Relaxed structures from a DFT study of these cases:
- rutile TiO2 with 1 Er for Ti and 1 F for O in 8 formula units; lowest arrangement found, stress-free
- anatase TiO2 with 1 Er for Ti and 1 F for O in 8 formula units; lowest arrangement found, stress-free
- α-PbO2-type TiO2 with 1 Er for Ti and 1 F for O in 8 formula units; lowest arrangement found, stress-free

They can include metastable forms, forms that only their symmetry keeps from distorting, and reference structures, such as a clean host or a free molecule. Many lattices were held, and may come from another functional. Learned potentials proposed many of the starting structures, and made any amorphous part.

A crystal, started in the rutile structure (ErTi7O15F), relaxed in PBEsol with the lattice free:
{"group": "Cm", "cell": {"a": 13.808, "b": 6.454, "c": 6.798, "beta": 119.26}, "sites": [["Er", "2a", 0.2514, 0, 0.2494], ["F", "2a", 0.4962, 0, 0.1921], ["O", "2a", 0.0008, 0.5, 0.8142], ["O", "2a", 0.0052, 0, 0.7015], ["O", "2a", 0.0052, 0, 0.317], ["O", "2a", 0.2492, 0.5, 0.4407], ["O", "2a", 0.2507, 0, 0.5703], ["O", "2a", 0.2509, 0, 0.9313], ["O", "2a", 0.2518, 0.5, 0.0717], ["O", "4b", 0.1068, 0.2078, 0.1111], ["O", "4b", 0.1302, 0.306, 0.6324], ["O", "4b", 0.3718, 0.3053, 0.8694], ["O", "4b", 0.3956, 0.2043, 0.4022], ["Ti", "2a", 0.0056, 0.5, 0.5511], ["Ti", "2a", 0.1239, 0, 0.6223], ["Ti", "2a", 0.1321, 0.5, 0.1239], ["Ti", "2a", 0.2495, 0.5, 0.7134], ["Ti", "2a", 0.3639, 0, 0.8623], ["Ti", "2a", 0.3838, 0.5, 0.3603], ["Ti", "2a", 0.4965, 0.5, 0.9698]]}

A crystal, started in the rutile structure (ErTi7O15F), relaxed in LDA with the lattice free:
{"group": "Cm", "cell": {"a": 13.679, "b": 6.414, "c": 6.662, "beta": 118.97}, "sites": [["Er", "2a", 0.2512, 0, 0.2481], ["F", "2a", 0.4981, 0, 0.1987], ["O", "2a", 0.0004, 0.5, 0.8127], ["O", "2a", 0.0041, 0, 0.7009], ["O", "2a", 0.0043, 0, 0.3106], ["O", "2a", 0.25, 0, 0.929], ["O", "2a", 0.2506, 0, 0.5686], ["O", "2a", 0.2509, 0.5, 0.4418], ["O", "2a", 0.2515, 0.5, 0.0648], ["O", "4b", 0.107, 0.2088, 0.1116], ["O", "4b", 0.1301, 0.3055, 0.6308], ["O", "4b", 0.372, 0.3044, 0.872], ["O", "4b", 0.3953, 0.2045, 0.3987], ["Ti", "2a", 0.0056, 0.5, 0.543], ["Ti", "2a", 0.1229, 0, 0.6279], ["Ti", "2a", 0.1327, 0.5, 0.1242], ["Ti", "2a", 0.25, 0.5, 0.7211], ["Ti", "2a", 0.3648, 0, 0.8571], ["Ti", "2a", 0.3831, 0.5, 0.3622], ["Ti", "2a", 0.4963, 0.5, 0.9845]]}

A crystal, started in the columbite structure (1 Er, 1 F, 15 O and 7 Ti atoms), loosely relaxed in PBEsol with the lattice free:
24
Lattice="-0.0513 0.009 4.9518 4.6586 5.5478 -0.0374 -4.6166 5.5132 0.0574" pbc="T T T"
F 3.731 5.011 0.157
O -1.26 2.083 0.362
O -1.073 4.85 0.434
O -1.239 7.586 0.433
Ti 0.099 1.043 1.208
Ti -2.241 3.646 1.193
Er 2.302 3.884 1.243
Ti -0.017 6.501 1.326
O -3.591 4.843 1.983
O 1.226 2.1 2.063
O 1.26 7.649 2.08
O 0.846 5.019 2.22
O 3.549 6.13 2.697
O -1.317 3.379 2.85
O -1.149 6.225 2.911
O -1.14 8.914 3.071
Ti 0.172 10.063 3.536
Ti -0.116 4.537 3.733
Ti 2.275 7.229 3.667
Ti -2.314 7.327 3.819
O 1.131 3.376 4.385
O 1.297 8.921 4.492
O -3.589 6.171 4.564
O 1.092 6.145 4.656

A crystal, started in the columbite structure (1 Er, 1 F, 15 O and 7 Ti atoms), relaxed in PBEsol with the lattice free:
24
Lattice="0.0349 -0.0039 4.9456 4.6726 5.5496 0.0282 -4.6378 5.521 -0.0367" pbc="T T T"
O -1.173 2.173 0.209
O 3.672 4.942 0.396
O -1.136 7.609 0.421
O -1.127 4.935 0.527
Ti -2.41 3.779 1.108
Ti 0.07 1.086 1.226
Ti 2.49 3.799 1.288
Ti -0.026 6.483 1.371
O 1.194 4.944 1.902
O -3.576 4.92 2.021
O 1.284 7.63 2.014
O 1.266 2.165 2.21
O -1.37 3.277 2.643
O 3.663 6.2 2.837
O -0.983 6.24 2.907
O -1.156 8.972 2.888
Ti 2.476 7.451 3.551
Er 0.064 4.374 3.711
Ti 0.059 10.125 3.676
Ti -2.249 7.339 3.804
O -3.51 6.179 4.548
F 1.175 6.225 4.508
O 1.329 8.965 4.463
O 1.557 3.298 4.708

A crystal, started in the columbite structure (1 Er, 1 F, 15 O and 7 Ti atoms), loosely relaxed in r2SCAN+rVV10 with the lattice free:
24
Lattice="0.0355 -0.0037 4.9505 4.6673 5.5443 0.029 -4.6397 5.5218 -0.0371" pbc="T T T"
O -1.171 2.181 0.205
O 3.666 4.946 0.395
O -1.132 7.613 0.419
O -1.128 4.935 0.527
Ti -2.414 3.779 1.112
Ti 0.068 1.089 1.221
Ti 2.485 3.799 1.29
Ti -0.036 6.476 1.368
O 1.198 4.946 1.912
O -3.574 4.925 2.025
O 1.273 7.628 2.018
O 1.263 2.171 2.216
O -1.374 3.27 2.643
O 3.653 6.193 2.837
O -0.99 6.232 2.909
O -1.159 8.967 2.891
Ti 2.464 7.438 3.551
Er 0.061 4.358 3.715
Ti 0.056 10.123 3.682
Ti -2.244 7.34 3.804
F 1.174 6.218 4.52
O 1.321 8.958 4.47
O -3.506 6.178 4.552
O 1.553 3.293 4.721

A crystal, started in the columbite structure (1 Er, 1 F, 15 O and 7 Ti atoms), loosely relaxed in LDA with the lattice free:
24
Lattice="0.0491 -0.0002 4.9058 4.6297 5.461 0.0457 -4.6162 5.4505 -0.0458" pbc="T T T"
O -1.159 2.17 0.173
O 3.641 4.884 0.417
O -1.135 7.516 0.426
O -1.124 4.881 0.517
Ti -2.412 3.725 1.086
Ti 0.067 1.091 1.211
Ti 2.472 3.734 1.306
Ti -0.038 6.369 1.358
O 1.183 4.88 1.908
O -3.556 4.873 1.993
O 1.265 7.529 1.991
O 1.26 2.152 2.222
O -1.356 3.225 2.585
O 3.631 6.097 2.825
O -0.977 6.133 2.894
O -1.158 8.836 2.885
Ti 2.434 7.336 3.524
Er 0.064 4.272 3.69
Ti 0.054 10 3.66
Ti -2.21 7.247 3.777
O 1.316 8.828 4.422
O -3.485 6.093 4.506
F 1.161 6.122 4.479
O 1.552 3.244 4.708
